First-principles data

Calculations on Ba$_{3}$MoO$_{6}$ [R-3, No. 148] with DD-RSH-CAM yield a calculated E$_{g}$ of 4.88 eV.